Cu2O(100) with 5.6 bridging OH per nm² (a model of copper's native oxide) versus methylated amorphous SiO2 (a model of SiOCH), with 2.8 Si-CH3 and 1.4 OH per nm², initial uptake of tricarbonyl(trimethylenemethane)ruthenium after the inhibitor bis(dimethylamino)dimethylsilane (100 Pa; a full layer wherever it stays), precursor at 10 Pa by transition-state theory on optB88-vdW//r²SCAN+rVV10 (no better than guessing on published processes) (remark: r2SCAN+rVV10 missed its lab check on sticking probabilities; first steps on ideal surfaces, not a film's selectivity; one patch of a glass that a learned potential made; the limits are for a further step that takes 1 s or no time; the slab may have a lower form; this approach missed its lab check on selectivity; uptake on SiOCH may be too high; uptake on oxidised Cu is rough) -> lower-bound estimate of the decadic logarithm of the uptake-rate ratio of oxidised Cu to SiOCH at 150 °C -1.6, lower-bound estimate of the decadic logarithm of the uptake-rate ratio of oxidised Cu to SiOCH at 250 °C -1.4, lower-bound estimate of the decadic logarithm of the uptake-rate ratio of oxidised Cu to SiOCH at 350 °C -1.3, upper bound of the log10 uptake-rate ratio of oxidised Cu to SiOCH at 150 °C 5.5, upper bound of the log10 uptake-rate ratio of oxidised Cu to SiOCH at 250 °C 4.4, upper bound of the log10 uptake-rate ratio of oxidised Cu to SiOCH at 350 °C 3.7